Computed values

Within HISS, the Va_Si-Va_Si associate in Si (net spin 1 μB at charge -1 and 0 μB at charge -2) (remark: the spin is unsure; may be a broken-symmetry spin state; such values missed their lab check) is found to have an energy released on relaxing charge state -1 from the equilibrium geometry of charge state -2 to its own of 0.17 eV, a Huang–Rhys factor for lattice relaxation after the charge-state change -2 → -1, evaluated in charge state -1 of 13, an effective vibrational energy ħΩ of the charge -1 state along the -1/-2 configuration coordinate of 13 meV, an energy released on relaxing charge state -2 from the equilibrium geometry of charge state -1 to its own of 0.25 eV, a Huang–Rhys factor for lattice relaxation after the charge-state change -1 → -2, evaluated in charge state -2 of 17 and an effective vibrational energy ħΩ of the charge -2 state along the -1/-2 configuration coordinate of 15 meV.

Within HISS, a N_O center in monoclinic HfO2 (P21/c, no. 14) (on the O site with 3 Hf neighbours at a mean 2.08 Å, net spin 1 μB at charge +2 and 0 μB at charge +1, in a metastable form at charge +2) (remark: one charge is never the lowest (negative U); such values missed their lab check) is found to have an energy released on relaxing charge state +2 from the equilibrium geometry of charge state +1 to its own of 1.47 eV, a Huang–Rhys factor for lattice relaxation after the charge-state change +1 → +2, evaluated in charge state +2 of 36, an effective vibrational energy ħΩ of the charge +2 state along the +2/+1 configuration coordinate of 37 meV, an energy released on relaxing charge state +1 from the equilibrium geometry of charge state +2 to its own of 1.49 eV, a Huang–Rhys factor for lattice relaxation after the charge-state change +2 → +1, evaluated in charge state +1 of 35 and an effective vibrational energy ħΩ of the charge +1 state along the +2/+1 configuration coordinate of 38 meV.

Within DFT-r2SCAN, a Ga_i center in ZnGaInO4 (P2/m, no. 10) (with its cations ordered, net spin 1 μB at charge +2 and 0 μB at charge +1, in a metastable form at charge +1) (remark: one charge is never the lowest (negative U); the same atoms are lower as another defect; such values missed their lab check) is found to have an energy released on relaxing charge state +2 from the equilibrium geometry of charge state +1 to its own of 0.64 eV, a Huang–Rhys factor for lattice relaxation after the charge-state change +1 → +2, evaluated in charge state +2 of 15, an effective vibrational energy ħΩ of the charge +2 state along the +2/+1 configuration coordinate of 32 meV, an effective vibrational energy ħΩ of the charge +1 state along the +2/+1 configuration coordinate of 29 meV and an emission bandwidth at 0 K for hole capture by a center of charge +1 of 0.46 eV.

Within DFT-HSE06, interstitial B in β-Si3N4 (P63/m) (remark: a lower state may be missing; the guest may have taken a host atom's site; this method missed its lab check on levels) is found to have a reorganization energy for hole capture by the q = 0 defect of 0.92 eV, a mean energy of the phonons coupled to hole capture by a centre of charge 0 of 69 meV, a lower-bound Huang-Rhys factor for capture of a hole by the defect with charge 0 of 13.4, a classical activation barrier to radiationless hole capture at a centre of charge 0 of 1.79 eV, a peak emission energy Eem for hole capture at charge 0 (if radiative) of 2.56 eV and an emission bandwidth at room temperature for hole capture by a center of charge 0 of 0.63 eV.

Cd on Si's site in alpha-quartz SiO2 (P3221) (net spin 0 μB at charge 0 and 1 μB at charge -1) was studied in DD-r2SCAN (remark: it has rearranged away from the named sites; a lower electronic state was found; such values missed their lab check), where its energy released on relaxing charge state 0 from the equilibrium geometry of charge state -1 to its own equals 4.05 eV and its energy released on relaxing charge state -1 from the equilibrium geometry of charge state 0 to its own equals 5.65 eV.

Within DFT-HSE06, a vacancy of O in monoclinic ZrO2 (P21/c) (on the O site with 3 Zr neighbours at a mean 2.09 Å, net spin 1 μB at charge +1 and 0 μB at charge 0, in a metastable form at charge 0) (remark: such values missed their lab check) is found to have an energy released on relaxing charge state +1 from the equilibrium geometry of charge state 0 to its own of 0.94 eV, a Huang–Rhys factor for lattice relaxation after the charge-state change 0 → +1, evaluated in charge state +1 of 24, an effective vibrational energy ħΩ of the charge +1 state along the +1/0 configuration coordinate of 33 meV, an energy released on relaxing charge state 0 from the equilibrium geometry of charge state +1 to its own of 0.86 eV, a Huang–Rhys factor for lattice relaxation after the charge-state change +1 → 0, evaluated in charge state 0 of 22 and an effective vibrational energy ħΩ of the charge 0 state along the +1/0 configuration coordinate of 30 meV.

Ru on Al's site in alpha-Al2O3 (R-3c) (net spin 0 μB at charge -1 and 1 μB at charge -2) was studied in DFT-HSE06 (remark: one charge is never the lowest (negative U); from an extrapolated curve; such values missed their lab check), where its energy released on relaxing charge state -2 from the equilibrium geometry of charge state -1 to its own equals 1.68 eV and its Huang–Rhys factor for lattice relaxation after the charge-state change -1 → -2, evaluated in charge state -2 equals 26.

Interstitial Si in 4H-SiC (P63mc) (net spin 0 μB at charge +4 and 1 μB at charge +3, in a metastable form at charge +3) was studied in DFT-HSE06 (remark: one charge is never the lowest (negative U); an unsure charge correction; such values missed their lab check), where its energy released on relaxing charge state +4 from the equilibrium geometry of charge state +3 to its own equals 0.29 eV, its Huang–Rhys factor for lattice relaxation after the charge-state change +3 → +4, evaluated in charge state +4 equals 3.8, its effective vibrational energy ħΩ of the charge +4 state along the +4/+3 configuration coordinate equals 65 meV, its effective vibrational energy ħΩ of the charge +3 state along the +4/+3 configuration coordinate equals 57 meV and its emission bandwidth at 0 K for hole capture by a center of charge +3 equals 0.38 eV.

N on Ga's site in wurtzite GaN (P63mc) (net spin 1 μB at charge +1 and 0 μB at charge 0) was studied in HISS (remark: such values missed their lab check), where its energy released on relaxing charge state +1 from the equilibrium geometry of charge state 0 to its own equals 0.76 eV, its Huang–Rhys factor for lattice relaxation after the charge-state change 0 → +1, evaluated in charge state +1 equals 16, its effective vibrational energy ħΩ of the charge +1 state along the +1/0 configuration coordinate equals 41 meV, its energy released on relaxing charge state 0 from the equilibrium geometry of charge state +1 to its own equals 0.72 eV, its Huang–Rhys factor for lattice relaxation after the charge-state change +1 → 0, evaluated in charge state 0 equals 17 and its effective vibrational energy ħΩ of the charge 0 state along the +1/0 configuration coordinate equals 38 meV.

A Va_B center in zinc-blende BAs (net spin 3 μB at charge 0 and 2 μB at charge -1) was studied in DFT-r2SCAN (remark: the spin is unsure; such values missed their lab check), where its energy released on relaxing charge state 0 from the equilibrium geometry of charge state -1 to its own equals 0.11 eV, its Huang–Rhys factor for lattice relaxation after the charge-state change -1 → 0, evaluated in charge state 0 equals 5.2, its effective vibrational energy ħΩ of the charge 0 state along the 0/-1 configuration coordinate equals 21 meV, its energy released on relaxing charge state -1 from the equilibrium geometry of charge state 0 to its own equals 0.07 eV, its Huang–Rhys factor for lattice relaxation after the charge-state change 0 → -1, evaluated in charge state -1 equals 3.5 and its effective vibrational energy ħΩ of the charge -1 state along the 0/-1 configuration coordinate equals 19 meV.